Simulation summary

[r2SCAN] Janus SnSeS (P3m1), temperature: 600, doping: 20: conductivity effective mass at an electron concentration of 10²⁰ cm⁻³ and 600 K = 0.46 m_e, complexity factor (n-type, 10²⁰ carriers/cm³, 600 K) = 6.0, peak thermoelectric power factor (PF) for electrons along the most favorable axis at 600 K with a constant relaxation time of 10 fs = 61.5 μW/(cm K²), p-type conductivity mass at 600 K and a doping level of 10²⁰ cm⁻³ = 1.52 m_e, Fermi surface complexity factor at 600 K for a hole concentration of 10²⁰ cm⁻³ = 2.6, p-type PF_max (best axis, 600 K, τ = 10 fs) = 40.9 μW/(cm K²)
[r2SCAN with spin-orbit coupling] LuCuTe2 (P3m1), temperature: 600, doping: 20: conductivity effective mass at an electron concentration of 10²⁰ cm⁻³ and 600 K = 0.54 m_e, maximum n-type power factor at 600 K (τ = 10 fs) = 76.4 μW/(cm K²), peak thermoelectric power factor (PF) for electrons along the most favorable axis at 600 K with a constant relaxation time of 10 fs = 113.6 μW/(cm K²), p-type conductivity mass at 600 K and a doping level of 10²⁰ cm⁻³ = 0.40 m_e, (S²σ)_max for hole doping (CRTA, τ = 10 fs, T = 600 K) = 13.1 μW/(cm K²), p-type PF_max (best axis, 600 K, τ = 10 fs) = 13.3 μW/(cm K²)